an isolated neutral Zr–Cd atom pair (pair energy minus the sum of the isolated-atom energies, lowest state found) was studied in scalar-relativistic Hartree-Fock (remark: not checked against measurements), where its interatomic potential at 0.7 Å equals 960.6 eV, its interatomic potential at 0.8 Å equals 571.4 eV, its interatomic potential at 0.9 Å equals 346.2 eV, its interatomic potential at 1 Å equals 217.5 eV, its interatomic potential at 1.1 Å equals 141.4 eV and its interatomic potential at 1.2 Å equals 94.45 eV.
Within r2SCAN+rVV10, polar o-ZrO2 co-doped on the cation sublattice with La (12.5%) and Ta (12.5%) (0 GPa, Zr24La4Ta4O64 quasirandom supercell, single configuration, single domain, 1-axis on the long axis, 3-axis on the polarization vector as defined from cubic fluorite) (remark: not checked against measurements; the polar phase is strongly distorted) is found to have a piezoelectric modulus e31 of -1.87 C/m2, a piezoelectric modulus e32 of -1.95 C/m2, a piezoelectric modulus e15 of -0.45 C/m2 and a piezoelectric modulus e24 of 0.75 C/m2.
gaseous Si2H4 (name: disilene) was studied in PBE0-D3(BJ)//ωB97X-D3(BJ), where its VIE equals 7.96 eV and its adiabatic ionisation potential (AIP) equals 7.83 eV.
A vanadium substitutional on Si in low quartz (SiO2) (chemical potentials referenced to the elemental phases) was studied in rev-vdW-DF2 with HSE06 band edges (remark: not checked against measurements), where its formation energy (EF = Eg/2) equals 2.15 eV and its favored charge state for the Fermi level at the gap center equals 0.00 e.